Calculated properties

α-cristobalite SiO2(101) with 4.9 single silanols per nm², N atom (in C7H12HfNS; bonded to 2 C and Hf) of the adsorbed product of the step O-Hf(C5H5)(NMe2)2* + H2S → O-Hf(C5H5)(NMe2)(SH)* + HNMe2 (earlier: HfCp(NMe2)3 binds at O-H and loses NMe2 as HNMe2), coverage 0.61 per nm² / PBEsol ΔSCF on r2SCAN+rVV10 geometries (remark: not checked against measurements; the product may have lower forms) / N 1s CLS (reference: N bonded to 2 C and 1 Hf in CpHf(NMe2)3 gas) 0.41 eV
bare Ru(0001), surface Ru atom (bonded to 9 Ru, and to N of the adsorbate; 0.1 Å above the adsorbate-free surface's top heavy atom; one of 3 alike) beside reacted W(NtBu)2(NMe2)2 (split into C10H24N3W (on Ru) and C2H6N (on Ru)), coverage 0.63 per nm² / PBEsol ΔSCF on r2SCAN+rVV10 geometries (remark: its lab check passed, but had no case like this; other products may be lower) / Ru 3d5/2 XPS peak position on a Fermi-referenced binding-energy scale calibrated with one measured line 279.88 eV / Ru 3d5/2 binding energy shift relative to the substrate peak -0.11 eV
pristine Cu(111), reaction Ru(tmm)(CO)3 → Ru(tmm)(CO)2* + CO* (Ru(tmm)(CO)3 = tricarbonyl(trimethylenemethane)ruthenium) at a full inhibitor layer of pyridine (bound by pyridine → C5H4N* + ½ H2; 4.7 per nm²), supercell area 1.48 nm², p_gas = 10 Pa / transition-state theory on optB88-vdW//r2SCAN+rVV10 (remark: not checked against measurements; a higher saddle may lie on the way; a surface atom is drawn up, over an unknown barrier; an unconfirmed saddle; the product can fall back, so it assumes a further step that takes 1 s; with estimated vibrations) / log10 of the site-normalised net rate (s⁻¹) at 150 °C, parallel reactions not considered -29.2 / log10 of the site-normalised net rate (s⁻¹) at 250 °C, parallel reactions not considered -26.2 / log10 of the site-normalised net rate (s⁻¹) at 350 °C, parallel reactions not considered -24.1
isolated Nb⁰–Ir⁰ atom pair, lowest state found, E(AB) − E(A) − E(B) / scalar-relativistic ωB97M-V (remark: not checked against measurements) / V(r = 0.8 Å) 651.5 eV / V(r = 0.9 Å) 385.3 eV / V(r = 1 Å) 229.8 eV
isolated Ru⁰–W⁰ atom pair, pair potential normalized to the Coulomb repulsion of the bare nuclei, lowest electronic state obtained / scalar-relativistic r2SCAN (remark: not checked against measurements; lacks spin-orbit coupling, which matters here) / screening function of the repulsive pair potential at 1.8 Å -8.72e-05 / screening function of the repulsive pair potential at 2 Å -0.000155
amorphous InGaZnO4 (cooled at 270 K/ps), O atom (bonded to 1 In, 1 Ga and 1 Zn; 3.31 Å from the defect) at interstitial H (charge -1; as H on metal; nearest metals Ga at 1.6 Å, Ga at 2.0 Å, In at 2.6 Å, Zn at 3.5 Å and Zn at 3.5 Å) / LAK on r2SCAN geometries (remark: such values missed their lab check; a learned potential made the glass; usually not the lowest form at this charge) / ¹⁷O QCC (C_Q) -4.08 MHz
P42/nmc-phase Hf₀.₅Zr₀.₅O₂ whose cation sites are 6.25% Ca and whose O sites are 3.12% vacant, the vacancies compensating the dopant, coherent with the (111) plane of the polar phase at +2% biaxial strain, in its own most stable orientation, one SQS supercell (Hf₁₅Zr₁₅Ca₂O₆₂) / LDA (remark: not checked against measurements; the tetragonal cell is distorted, and is tetragonal only on average) / calculated band gap (counting any defect levels) 3.84 eV
reaction SiF₃(NCO)(g) + e⁻ → SiF₂(NCO)⁻(g) + F(g) / PBE0-D3(BJ)//ωB97X-D3(BJ) (remark: not checked against measurements) / thermodynamic threshold (T = 0 K) 4.28 eV
amorphous In-Ga-Zn oxide (In:Ga:Zn = 3:1:2), In atom (with a share of the trapped electrons; neighbours O at 2.13, 2.17 and 2.30 Å; nearest metal Ga at 2.59 Å; 5.25 Å from the defect) at an O vacancy holding one H (charge -1; as H on metal; the missing O was bonded to 2 In and 1 Ga; nearest metals In at 2.0 Å, In at 2.3 Å, Ga at 2.4 Å, Ga at 3.0 Å and Zn at 3.5 Å) / HSE06 ΔSCF on r2SCAN geometries (remark: not checked against measurements; a learned potential made the glass; metals trap two of the electrons, and in HSE06 such forms are almost never as stable as charge +1; without the cell's charged background, about 0.2 eV higher per unit of positive charge) / EB(In 3d) − ⟨EB(In 3d, defect-free film)⟩ -0.10 eV
amorphous oxide with a metal composition of In:Ga:Zn = 2:1:3, O atom (bonded to 1 In and 3 Zn; 3.76 Å from the defect) at interstitial H (charge +1; as a hydroxyl; nearest metals Zn at 2.4 Å, Zn at 2.4 Å, In at 2.7 Å, In at 2.8 Å and In at 2.8 Å) / r2SCAN (remark: such values missed their lab check; a learned potential made the glass) / ¹⁷O QCC (C_Q) -2.11 MHz / EFG asymmetry parameter η 0.07
the reaction AlH(CH3)2* → Al(CH3)2* + H* on Al/Sc-terminated Al3Sc(111) precovered with 16.4 Al per nm², 1.16 nm² cell / rev-vdW-DF2 (remark: the barrier may be too high, as the path starts above the reactants' lowest state; counts from the reactant's rearranged layer) / TS Al···H distance (bond cleavage) 2.86 Å / ν_imag of the transition state (magnitude, slab frozen) 34 cm-1 / zero-point energy correction to the forward activation energy -0.06 eV
amorphous HfO₂ with 6.7×10¹⁴ OH/cm², reaction O-H* + Hf(NMe2)4 → O-Hf(NMe2)3* + HNMe2 (Hf(NMe2)4 = tetrakis(dimethylamido)hafnium) at a full inhibitor layer of hexamethyldisilazane (bound by SiMe3(NHSiMe3) + H* → SiC3H9* + SiC3H11N; 2.5 per nm²), less one molecule per cell,, supercell area 1.19 nm², p_gas = 10 Pa / transition-state theory on r2SCAN+rVV10 (remark: not checked against measurements; from a constrained structure, not a true saddle; one patch of a glass that a learned potential made; the separated products may be too high; the top may be a constrained point on the way into the layer; with estimated vibrations) / log10 of the site-normalised net rate (s⁻¹) at 150 °C, parallel reactions not considered 4.1 / log10 of the site-normalised net rate (s⁻¹) at 250 °C, parallel reactions not considered 3.9 / log10 of the site-normalised net rate (s⁻¹) at 350 °C, parallel reactions not considered 3.0
Ruddlesden-Popper-type Sr₄Ti₃O₁₀, (001) film at +3% biaxial strain, space group Aea2, the ideal Ruddlesden-Popper cell's axes a ≤ b / LDA (remark: the same calculation in PBEsol on the r2SCAN+rVV10 structure missed its lab check; the Ruddlesden-Popper cell can't hold tilts that may lower it) / ε∞ along a 5.29 / ε^∞_bb 5.29 / optical dielectric constant along the c axis 5.40
bare (001) face of TiSi₂ in the C54 structure (Strukturbericht notation), reaction MoO2Cl2 → MoOCl2* + O* at a full inhibitor layer of aniline (bound by aniline → C6H6N* + H*; 4.5 per nm²), supercell area 1.57 nm², p_gas = 10 Pa / transition-state theory on rev-vdW-DF2//r2SCAN+rVV10 (remark: not checked against measurements; from a constrained structure, not a true saddle; the slab has a lower form; the top may be a constrained point on the way into the layer; with estimated vibrations) / base-10 logarithm of the unimolecular rate constant from the adsorbed state in s⁻¹ at 400 °C 1.7
the aqueous cleavage of the Si-O bond of Si(NHSiH3)2(OH)-OSiH3 (a cluster model of silicon oxynitride) by HF2⁻, 3 further explicit waters, etchant at 1 mol/L, associative path / r2SCAN-D4/SMD//B3LYP-D4 (remark: this method missed its lab check; the change with temperature is unreliable) / log10 of the pseudo-first-order Eyring rate constant per bond in s⁻¹ at 80 °C and 1 mol/L etchant 5.2
reaction TaCp(CO)4* → Ta(CO)4* + (Cp)* on Al-terminated Al3Ta(110) / harmonic transition-state theory on RPBE//rev-vdW-DF2 / log10 of the reverse rate coefficient in s⁻¹ per surface site at 300 °C, for unit coverages of the reacting species -4.8 / log10 of the reaction probability per gas-surface collision at 300 °C -19.7
normal Hf-O bond near the interface of a-HfO₂ on a-In₃GaZn₂O₈, 1.7 Å into the amorphous HfO2 from interface 1, total charge 0, reaction: among the atoms of Hf-O + H2, a step that breaks Zn-O and H-H and forms In-H, Zn-O and O-H / RPBE (remark: one path at one site in one model; a more direct path may be much lower; not checked against measurements) / forward activation energy 0.41 eV / reverse barrier 0.37 eV
1L MoS₂, oxygen-for-sulfur substitution, 5.7 atoms/nm², reaction S(surface) + 1/2 O2(g) → O(surface) + 1/2 S2(g), simulation cell with a 1.40 nm² cross-section parallel to the surface / HSE06//r2SCAN+rVV10 (remark: not checked against measurements) / average reaction energy from zero to this coverage -0.15 eV
wurtzite beryllium monoxide, Li in an interstitial position (Liᵢ), q = +1, defect density 1×10²⁰ cm⁻³, without phonon-carrier scattering, orientational average / HSE06 (partly with r2SCAN force constants) + T-matrix and Boltzmann transport (remark: the same calculation in r2SCAN missed its lab check on dopants that give free carriers; the defect's scattering is probably a little low) / phonon thermal conductivity at 200 K 467 W/mK / phonon thermal conductivity at 400 K 183 W/mK / phonon thermal conductivity at 600 K 119 W/mK
H/Si(111) at a coverage of one H on every top-layer Si atom, etch step (*Si)SiH(OH)2 + HCl(g) → *SiH + SiHCl(OH)2(g) (HCl breaking the last Si-Si back bond), computational cell spanning 1.15 nm² in the surface plane / HSE06-D3(BJ)//r2SCAN+rVV10 (remark: not checked against measurements) / pre-reaction adsorption energy (negative = favorable) -0.32 eV / net energy change from isolated reactants to isolated products -0.67 eV / reaction energy before product desorption (relative to isolated reactants) -0.99 eV / E_des of the gaseous product 0.32 eV
clean GaN(0001)-2×2 with Ga adatoms, reaction Al(CH3)3(g) → Al(CH3)2* + CH3* (dissociative adsorption; Al(CH3)2 goes to the Ga rest atom and CH3 to the Ga adatom) at an adatom and the nearest rest atom (bare Ga and bare Ga), 1.05 nm² cell / RPBE//r2SCAN+rVV10 (remark: r2SCAN+rVV10 missed its lab check on barriers; a higher saddle may lie on the way; the saddle covers only a later part of the step) / E_act, measured from the start of the reaction coordinate -0.06 eV / apparent activation energy (TS relative to the separated reactants) -0.58 eV / reverse barrier 0.26 eV / overall energy barrier (largest rise from any state to a later one) 0.00 eV
amorphous oxide with a metal composition of In:Ga:Zn = 2:2:1, O atom (bonded to 1 In, 2 Ga and 1 Zn; to 2 In and 2 Ga without the defect; 3.26 Å from the defect) at interstitial H (charge -1; as a hydroxyl; nearest metals Zn at 2.5 Å, In at 2.6 Å, In at 2.6 Å, Zn at 2.9 Å and Ga at 3.0 Å) / HSE06 on r2SCAN geometries (remark: such values missed their lab check; a learned potential made the glass; metals trap two of the electrons, and in HSE06 such forms are almost never as stable as charge +1; includes a lasting rearrangement of the glass) / ¹⁷O QCC (C_Q) -3.04 MHz
gas-phase reaction PH2(OEt) → PH + EtOH / PBE0-D3(BJ) / magnitude of the imaginary frequency at the transition state 1420 cm-1 / P···H separation in the TS structure for the bond undergoing scission 1.618 Å / P···O separation in the TS structure for the bond undergoing scission 1.910 Å / d(O-H) of the forming bond in the transition state 1.180 Å
amorphous form of Ga₂O₃, O atom (bonded to 3 Ga; 3.93 Å from the defect) at interstitial H (charge -1; as a hydroxyl; nearest metals Ga at 2.4 Å, Ga at 2.4 Å, Ga at 2.8 Å, Ga at 3.0 Å and Ga at 3.3 Å) / r2SCAN (remark: not checked against measurements; a learned potential made the glass; metals trap two of the electrons, and in HSE06 such forms are almost never as stable as charge +1; includes a lasting rearrangement of the glass; without the cell's charged background, about 0.2 eV higher per unit of positive charge; with the core hole its sign may differ) / initial-state O 1s core-level binding energy shift relative to the O average in the defect-free film 0.49 eV / ΔEB(O 1s, initial state) with respect to the same site in the defect-free cell 0.42 eV